[PBEsol] Ti3Fe5RuSi3 (Imm2): cell volume per atom = 11.5 Å³ per atom
[PBEsol] CuYCaTe3 (P21/m, monoclinic): cell volume per atom = 28.1 Å³ per atom
[PBEsol] InAl3Ga4Mn4 (Imm2, orthorhombic): cell volume per atom = 16.0 Å³ per atom
[PET-OMAD-S (machine-learned potential)] CuNb2Si2 (Immm, orthorhombic): cell volume per atom = 14.4 Å³ per atom
[MACE-MPA-0 (machine-learned potential)] Ti3ZrLu4O14 (R-3m, rhombohedral): cell volume per atom = 11.9 Å³ per atom
[r²SCAN] Rh3Cu2Ag2 (Cmcm): cell volume per atom = 14.2 Å³ per atom
[PBEsol] MoSc2O6 (I-42m, tetragonal): cell volume per atom = 12.0 Å³ per atom
[r2SCAN+rVV10] tungsten(VI) dichloride dioxide (Cc, monoclinic): cell volume per atom = 20.6 Å³ per atom